Sc4GaTe3 [P2/c] by DFT-HSE06 -> computed band-gap energy 0.0 eV
Li2MgSn2Se4 [R3m] by r²SCAN+rVV10 -> shallow-donor binding energy in the hydrogenic effective-mass approximation 0.6 meV, effective Bohr radius of a hydrogenic donor 157.1 Å, effective static dielectric constant seen by a point charge 74.2
BaMg2O3 [Immm] by DFT-r2SCAN -> E_f -2.9 eV per atom
Mn5Ge3B [P6_3/mcm] by DFT-r2SCAN -> maximum atomic magnetic moment μ_max 2.81 μ_B, magnetic polarization J 1.38 T, Fermi-level spin polarization magnitude 23 %, min(E_non-FM) − EFM 27 meV per magnetic atom
CaFe15InSi15O48 [P1] by r²SCAN+U (remark: the magnetic order is undecided) -> maximum atomic magnetic moment μ_max 3.91 μ_B, magnetic polarization J 0.07 T, min(E_non-FM) − EFM -4 meV per magnetic atom
B20 RuSi by an optimally tuned hybrid (PBE-based) -> optimally tuned short-range exact-exchange fraction 4.7 %, spread of the Wannier function used for tuning 3.82 Å²
NaBiTeSe [R3m], (10-14) facet by r²SCAN+rVV10 -> surface energy 0.4 J m⁻²
Pt3InSn5 [C2/c], (310) facet by DFT-r2SCAN -> surface energy 0.6 J m⁻²